wurtzite GaN with Y on 8.33% of the cation sites, (0001) film at -3% biaxial strain, one quasi-random Ga44Y4N48 cell by r2SCAN+rVV10 -> cell volume per cation 22.61 Å³, lattice constant ratio (c/a) 1.696, mean internal coordinate u 0.3699, σ_∥ (mean in-plane stress, tensile positive) -12.6 GPa
Pca2₁ HfO2 with Y on 3.12% and Nb on 3.12% of the cation sites, no applied stress, one quasirandom Hf30YNbO64 supercell, single-domain homogeneous reversal by way of the T phase (P4_2/nmc) by r2SCAN+rVV10 -> transition-state cell volume normalized per cation site 33.31 Å³, theoretical band-gap energy (at the transition state) 3.80 eV
wurtzite AlN with Sc on 8.33% of the cation sites, (0001) film at -1% biaxial strain, one quasi-random Al44Sc4N48 cell by r2SCAN+rVV10 -> cell volume per cation 21.04 Å³, lattice constant ratio (c/a) 1.615, mean internal coordinate u 0.3809, σ_∥ (mean in-plane stress, tensile positive) -4.6 GPa
tetragonal (P42/nmc) ZrO2 with Be on 3.12% of the cation sites and compensating vacancies on 1.56% of the O sites, stress-free, one quasi-random Zr31BeO63 cell by r2SCAN+rVV10 -> cell volume per cation 33.47 Å³
cobalt-doped tetragonal HfO2 (space group P42/nmc) with Co on 6.25% of its cation sites and compensating vacancies on 3.12% of its O sites, 0 GPa, Hf30Co2O62 quasirandom supercell, single configuration by r2SCAN+rVV10 (remark: the tetragonal cell is distorted, and is tetragonal only on average) -> cell volume per cation 32.84 Å³, total magnetic moment of the cell (spin only, ferromagnetic initialization) 6 Bohr magnetons
Hf0.5Zr0.5O2:La,Ta (6.25 and 6.25 cat%, respectively) in the monoclinic P21/c phase, on a (001) polar-phase template at 0% epitaxial strain, in its own energetically favored orientation, one Hf14Zr14La2Ta2O64 quasirandom configuration by r2SCAN+rVV10 -> cell volume per cation 34.97 Å³, σ_∥ (mean in-plane stress, tensile positive) -0.9 GPa
polar o-HfO2 with 6.25% of the cations replaced by Ti, (111) film, +1% biaxial strain, one Hf30Ti2O64 SQS, lowest-barrier unconstrained switching path found, 32 f.u. by r2SCAN+rVV10 -> transition-state cell volume normalized per cation site 34.74 Å³, theoretical band-gap energy (at the transition state) 3.78 eV
wurtzite-type AlN with scandium on 50% of the cation sites, segregated to every second (0001) plane, stress-free Al24Sc24N48 supercell, lowest-barrier unconstrained polarization reversal pathway found in 48 f.u. by r2SCAN+rVV10 -> transition-state cell volume normalized per cation site 23.32 Å³, c/a ratio at the transition state 1.239, theoretical band-gap energy (at the transition state) 2.23 eV